Formula; Space group; System; Theory; Binding energy of one added H atom [eV]; Volume that one added H atom takes up [Å³]; Change of the cell's net moment with one H atom added [μB]
calcium scandium indium telluride (CaSc7In8Te16); C2/m; H_i defect; r2SCAN+rVV10; -0.74; -5.1; 0.00